Calculated properties

tetragonal SnO(001)/tetragonal Cu2ZnSiTe4(001) heterostructure by r2SCAN+rVV10 with HSE06 band edges -> valence band offset ΔEv (positive if lower in Cu2ZnSiTe4) -0.239 eV, conduction band offset ΔEc (positive if lower in Cu2ZnSiTe4) -0.875 eV
Pnma GeSe(001) on F-43m GaP(110) by r2SCAN+rVV10 with HSE06 band edges -> valence band offset ΔEv (positive if lower in GaP) 0.286 eV, conduction band offset ΔEc (positive if lower in GaP) -0.595 eV
tetragonal Cu2ZnSiTe4(001)/tetragonal Bi2OS2(001) heterostructure by r2SCAN+rVV10 with HSE06 band edges -> valence band offset ΔEv (positive if lower in Bi2OS2) 1.19 eV, conduction band offset ΔEc (positive if lower in Bi2OS2) 1.13 eV
monoclinic TiS3(10-1)/fluorite CaF2(111) heterostructure by r2SCAN+rVV10 with HSE06 band edges -> valence band offset ΔEv (positive if lower in CaF2) 4.57 eV, conduction band offset ΔEc (positive if lower in CaF2) -3.84 eV
tetragonal Rb2HgO2(001)/cubic BaSnO3(100) heterostructure, fit 2 by r2SCAN+rVV10 with HSE06 band edges -> valence band offset ΔEv (positive if lower in BaSnO3) 1.08 eV, conduction band offset ΔEc (positive if lower in BaSnO3) 1.89 eV
hexagonal GaN(11-20)/monoclinic ScAl3N4(010) [wurtzite (11-20)] heterostructure by r2SCAN+rVV10 with HSE06 band edges -> valence band offset ΔEv (positive if lower in ScAl3N4) 0.697 eV, conduction band offset ΔEc (positive if lower in ScAl3N4) -1.14 eV
cubic CsPbBr3(110)/cubic BaSnO3(110) heterostructure, fit 2 by r2SCAN+rVV10 with HSE06 band edges -> valence band offset ΔEv (positive if lower in BaSnO3) 3.35 eV, conduction band offset ΔEc (positive if lower in BaSnO3) 1.79 eV
R-3m LaCuO2(01-12) on F-43m ZnSe(110), fit 2 by r2SCAN+rVV10 with HSE06 band edges -> valence band offset ΔEv (positive if lower in ZnSe) -0.289 eV, conduction band offset ΔEc (positive if lower in ZnSe) 1.19 eV